TiRu3Al2 (P-3m1, No. 164) by GGA-PBEsol => formation energy -0.70 eV per atom
RbBrF2 (R-3m) by PET-MAD-S 1.6 (machine-learned potential) => formation energy -1.95 eV per atom
PuB12 (plutonium dodecaboride) (Fm-3m, No. 225) by OFR2 (remark: doubtful: it includes the strain energy of another functional's geometry) => formation energy -0.30 eV per atom
Fe2Rh8PtAuGa4 (I4/mmm, No. 139) by GGA-PBEsol => formation energy -0.34 eV per atom
CsRbNa4AsP (C2, No. 5) by r²SCAN => formation energy -0.46 eV per atom
Sc2Zr3C4 (C2/m) by HSE (remark: doubtful: it includes the strain energy of another functional's geometry) => formation energy -0.86 eV per atom
Ta2CSeS (P2/m, No. 10) by r²SCAN (remark: doubtful: it includes the strain energy of another functional's geometry) => formation energy -1.00 eV per atom
WGe2 (tungsten digermanide) (P6222, No. 180) by optB88-vdW => formation energy 0.23 eV per atom
Cu4Au4In (Cm, No. 8) by GGA-PBEsol => formation energy -0.05 eV per atom
RbK2P (Fm-3m, No. 225) by HSE => formation energy -0.19 eV per atom
Lu5ScAl2N (I4mm, No. 107) by PET-OMAD-S (machine-learned potential) => formation energy -0.61 eV per atom
In3Ga3PAs5 (R3, No. 146) by r²SCAN => formation energy -0.38 eV per atom
Au2In (Cmc21, No. 36) by r²SCAN (remark: doubtful: it includes the strain energy of another functional's geometry) => formation energy -0.17 eV per atom
KNa2Au3AsP (R3m) by GGA-PBEsol => formation energy -0.41 eV per atom
Pd7Au5 (C2/m, No. 12) by MACE-MPA-0 (machine-learned potential) => formation energy -0.05 eV per atom
Ga4Al2N3P3 (R3, No. 146) by GGA-PBEsol => formation energy -0.44 eV per atom
SrCu2Se2 (P-3m1, No. 164) by WC (remark: doubtful: it includes the strain energy of another functional's geometry) => formation energy -0.84 eV per atom
TaNbMo2P4 (P3m1, No. 156) by BEEF-vdW => formation energy -0.77 eV per atom
MnCo3Fe6Ni6 (I4mm, No. 107) by r²SCAN => formation energy -0.02 eV per atom
TaNbSe8ICl (P1, No. 1) by r2SCAN+D3(BJ) => formation energy -0.60 eV per atom
LaTaO4 (lanthanum tantalate) (I41/a, No. 88) by HSE => formation energy -3.39 eV per atom
K2LiSb (Cmcm, No. 63) by r²SCAN => formation energy -0.62 eV per atom
CsFeGaF6 (P312, No. 149) by r²SCAN => formation energy -2.79 eV per atom
Hf3ZrCo4Ni4Zn4 (P-43m) by GGA-PBEsol => formation energy -0.35 eV per atom